PBEsol predicts that a Ce-for-La substitution (CeLa) in orthorhombic MnLaSi2 in Cmcm (doped at 1 in 8, biaxially strained by -1% in the (010) plane) has a density of states N(E) averaged over approximately EF ± 0.4 eV of 0.686 states/eV per atom, a degree of spin polarisation around EF of -19.58 %, a total magnetic moment per cell of 14.5 μB and a maximum atom-resolved spin moment of 1.779 μB.
GFN1-xTB (tight binding) gives B substituting for C (site 4 of 4) in Si3C2 in R3m (6.25% B) a density of states N(E) averaged over approximately EF ± 0.4 eV of 0.101 states/eV per atom.
GFN1-xTB (tight binding) predicts that α-germanium has a density of states N(E) averaged over approximately EF ± 0.4 eV of 0.060 states/eV per atom, a G_VRH of 33.24 GPa, an isotropic Young's modulus in the Voigt–Reuss–Hill (VRH) scheme of 86.01 GPa, an elastic stiffness c11 of 104.4 GPa, an elastic stiffness c12 of 52.00 GPa and an elastic stiffness c44 of 38.97 GPa. Measurements on it find a shear modulus of 54.8 GPa, a Young's modulus of 138 GPa, a C11 of 128.4 GPa (diamond, 298 K), a C12 of 47.7 GPa (300 K) and a C44 of 67.1 GPa (single crystal, 298 K).
PBE+D3(BJ) predicts that P substituting for S (site 3 of 4) in WMo3S4Te4 in Pm (25% P) (remark: doubtful: the average over energy may be far from the value at the Fermi level itself, and can even change the other way) has a density of states N(E) averaged over approximately EF ± 0.4 eV of 0.347 states/eV per atom.
r2SCAN+SOC gives a W-for-Hf substitution (WHf) in rhombohedral ZrHfCN in R3m (substitution level 1/7) a density of states N(E) averaged over approximately EF ± 0.4 eV of 0.218 states/eV per atom.
r2SCAN gives C substituting for N (next to 5 Hf and 1 Zr) in Hf3ZrN4 in I4/mmm (12.5% C) a density of states N(E) averaged over approximately EF ± 0.4 eV of 0.270 states/eV per atom.
PBEsol predicts that the (010) MnP-type SnPd surface (3.9 Å slab) has a density of states N(E) averaged over approximately EF ± 0.4 eV of 0.485 states/eV per atom.
LDA gives Cl substituting for S (site 3 of 4) in W2NbS4Se2 in Cm (12.5% Cl) a density of states N(E) averaged over approximately EF ± 0.4 eV of 0.186 states/eV per atom.
PBE gives a neutral vacancy on the Ir sublattice (VIr) (site 1 of 2) in orthorhombic Ir2RuTiO8 in Pmmm (supercell size: 24 atoms) a density of states N(E) averaged over approximately EF ± 0.4 eV of 0.553 states/eV per atom, a degree of spin polarisation around EF of -6.23 %, a total magnetic moment per cell of 0.700 μB and a maximum atom-resolved spin moment of 0.197 μB.
PBEsol predicts that V substituting for Nb in C40 NbSi2 in P6222 (11.1% V) has a density of states N(E) averaged over approximately EF ± 0.4 eV of 0.343 states/eV per atom.
PBEsol predicts that hexagonal IrMnGe2 in P6/mmm has a density of states N(E) averaged over approximately EF ± 0.4 eV of 0.516 states/eV per atom, a degree of spin polarisation around EF of -12.55 % and a maximum atom-resolved spin moment of 1.830 μB.
PBEsol gives monoclinic In2CuAgPd3Ni in Pm a density of states N(E) averaged over approximately EF ± 0.4 eV of 0.444 states/eV per atom and a ΔE_mix vs. Pm Ni4AgCuIn2 and Pm Pd4AgCuIn2 of 12.21 meV/atom.
LDA predicts that Nb substituting for Si in gamma-Fe2SiO4 in Fd-3m (1 in 4) has a density of states N(E) averaged over approximately EF ± 0.4 eV of 0.365 states/eV per atom, a degree of spin polarisation around EF of -91.23 %, a total magnetic moment per cell of 31 μB and a maximum atom-resolved spin moment of 3.425 μB.
PBEsol gives Y substituting for Hf (site 2 of 2) in Hf2ZrTiSi4 in Pm (under +4.5% of biaxial strain in the (001) plane (on the ordered crystal's own axes), 25% Y) a density of states N(E) averaged over approximately EF ± 0.4 eV of 0.375 states/eV per atom.
PBEsol gives Au substituting for Mg (14-fold site) in K2Mg5Sn3 in I4/mmm (20% Au) a density of states N(E) averaged over approximately EF ± 0.4 eV of 0.403 states/eV per atom.
PBE+D3 predicts that B1 indium nitride (remark: doubtful) has a density of states N(E) averaged over approximately EF ± 0.4 eV of 0.027 states/eV per atom.
r2SCAN predicts that Mg2AlIn in P2/m has a density of states N(E) averaged over approximately EF ± 0.4 eV of 0.377 states/eV per atom.
LDA gives orthorhombic Pt2Zr2SiGe3 in Pmm2 a density of states N(E) averaged over approximately EF ± 0.4 eV of 0.500 states/eV per atom.
PBE predicts that Ge substituting for Sb (next to 1 Al and 3 Ga) in GaAlPSb in R3m (1 in 8) has a density of states N(E) averaged over approximately EF ± 0.4 eV of 0.086 states/eV per atom.
r2SCAN predicts that Mg substituting for In in hcp In in P63/mmc (1 in 36) has a density of states N(E) averaged over approximately EF ± 0.4 eV of 0.456 states/eV per atom.
PBEsol predicts that cubic GaAuLi2 in F-43m has a density of states N(E) averaged over approximately EF ± 0.4 eV of 0.304 states/eV per atom.
r2SCAN predicts that trigonal TaSeS in P3m1 has a density of states N(E) averaged over approximately EF ± 0.4 eV of 0.448 states/eV per atom.
vdW-DF-cx predicts that a neutral Ge vacancy in SrPbGe2O6 in P4/mmm (30-atom cell) (remark: doubtful: the average over energy may be far from the value at the Fermi level itself, and can even change the other way) has a density of states N(E) averaged over approximately EF ± 0.4 eV of 0.077 states/eV per atom.
PW91 gives orthorhombic V2TiHfO8 in C222 a density of states N(E) averaged over approximately EF ± 0.4 eV of 0.438 states/eV per atom, a degree of spin polarisation around EF of 87.55 % and a maximum atom-resolved spin moment of 0.933 μB.
PBEsol gives a Ge-for-Al substitution (GeAl) (next to 6 Al, 4 Cu and 4 Ru) in monoclinic Al5Cu3Ru2 in C2/m (doped with 10% germanium) a density of states N(E) averaged over approximately EF ± 0.4 eV of 0.308 states/eV per atom.
PBE gives TaNb2N3 in P-62m a density of states N(E) averaged over approximately EF ± 0.4 eV of 0.196 states/eV per atom.
LAK predicts that a neutral vacancy on the Hf sublattice (VHf) in hexagonal ordered Hf0.25Zr0.75 in P-6m2 (supercell size: 36 atoms) has a density of states N(E) averaged over approximately EF ± 0.4 eV of 0.816 states/eV per atom.
LDA predicts that trigonal PtIrO4 in P-3m1 ((0001) biaxial strain, ε∥ = -1.6%) has a density of states N(E) averaged over approximately EF ± 0.4 eV of 0.365 states/eV per atom.
PBEsol gives neutral Ti on the Nb site (TiNb) in cubic Co4NbTi in F-43m (supercell size: 24 atoms) a density of states N(E) averaged over approximately EF ± 0.4 eV of 1.431 states/eV per atom, a degree of spin polarisation around EF of -11.93 % and a maximum atom-resolved spin moment of 0.450 μB.
r2SCAN predicts that a neutral vacancy on the Zr sublattice (VZr) in AlB2-type zirconium diboride in P6/mmm (supercell size: 24 atoms) has a density of states N(E) averaged over approximately EF ± 0.4 eV of 0.170 states/eV per atom.
BLYP predicts that a Ga-for-Pt substitution (GaPt) (site 2 of 3) in monoclinic Pt3IrSi4 in Pm (doped with 16.7% gallium) has a density of states N(E) averaged over approximately EF ± 0.4 eV of 0.254 states/eV per atom.
PBE predicts that orthorhombic AlAuPt10P2 in Pmmm (remark: doubtful) has a density of states N(E) averaged over approximately EF ± 0.4 eV of 0.464 states/eV per atom.